First-principles data

With PET-OMat-S (machine-learned potential), we obtain for cubic IrRh7 intermetallic [#225] a K0 of 255 GPa.

With r2SCAN, we obtain for LiTaIrAl [F-43m] an enthalpy of formation of -0.75 eV/atom.